Computed values

| Crystal | Symmetry | Case | Functional | Result |
|---|---|---|---|---|
| triclinic SiO$_{2}$ | P1, #1 | ε$_{biax}$ = -3.6% in the (001) plane | DFT-PBEsol | energy relative to the unstrained structure 11.13 meV atom⁻¹; ⟨σ$_{∥}$⟩ (tension positive) -2.458 GPa |
| orthorhombic In$_{2}$GaAsSb$_{2}$ | Pmn2$_{1}$, #31 | +2.4% [100] uniaxial strain | DFT (LDA) | energy relative to the unstrained structure 3.687 meV atom⁻¹; applied uniaxial stress (σ > 0 for tension) 1.521 GPa |
| hcp Rh | P6$_{3}$/mmc, #194 | +2.4% [11-20] uniaxial strain | MEAM (force field) | energy relative to the unstrained structure 9.563 meV atom⁻¹; applied uniaxial stress (σ > 0 for tension) 8.996 GPa |
| rhombohedral NbMoCSi | R3m, #160 | ε$_{biax}$ = -2.4% in the (11-20) plane | PET-MAD-S 1.6 (machine-learned potential) | energy relative to the unstrained structure 16.18 meV atom⁻¹; ⟨σ$_{∥}$⟩ (tension positive) -8.338 GPa |
| RbNaHI | P4mm | +2% uniaxial strain along [001], other dimensions held | PBE+D3 | energy relative to the unstrained structure 1.060 meV atom⁻¹; applied uniaxial stress (σ > 0 for tension) 0.494 GPa |
| Sc4InN5 | R-3m | +1.5% uniaxial strain along [11-20] | PET-MAD-S 1.6 (machine-learned potential) | energy relative to the unstrained structure 2.899 meV atom⁻¹; applied uniaxial stress (σ > 0 for tension) 5.310 GPa |
| monoclinic NbTi$_{3}$O$_{8}$ | C2/m, #12 | ε$_{biax}$ = +2.4% in the (001) plane | PET-OMat-S (machine-learned potential) | energy relative to the unstrained structure 10.95 meV atom⁻¹; ⟨σ$_{∥}$⟩ (tension positive) 6.677 GPa |
| monoclinic TiGeO$_{4}$ | P2$_{1}$/c, #14 | under uniaxial strain of -4.5% in the [100] direction, other dimensions fixed | rigid-ion Morse (force field) | energy relative to the unstrained structure 30.14 meV atom⁻¹; applied uniaxial stress (σ > 0 for tension) -22.70 GPa |
| hexagonal MoSn$_{2}$ | P6$_{2}$22, #180 | ε$_{biax}$ = -0.8% in the (0001) plane | DFT-PBE | energy relative to the unstrained structure 1.868 meV atom⁻¹; ⟨σ$_{∥}$⟩ (tension positive) -1.904 GPa |
| rhombohedral Bi$_{4}$S$_{3}$Te$_{3}$ | R3m, #160 | ε$_{biax}$ = +0.5% in the (0001) plane | MACE-MPA-0+D3(BJ) (machine-learned potential) | energy relative to the unstrained structure 0.306 meV atom⁻¹; ⟨σ$_{∥}$⟩ (tension positive) 0.325 GPa |
| Sr2Bi2O4BrCl | Amm2 | -1.5% biaxial strain in the (001) plane | PET-MAD-S 1.6 (machine-learned potential) | energy relative to the unstrained structure 3.938 meV atom⁻¹; ⟨σ$_{∥}$⟩ (tension positive) -2.046 GPa |
| trigonal In$_{3}$GaSe$_{4}$ | P3m1, #156 | -2% [1-100] uniaxial strain | PBE+D3(BJ) | energy relative to the unstrained structure 2.075 meV atom⁻¹; applied uniaxial stress (σ > 0 for tension) -1.189 GPa |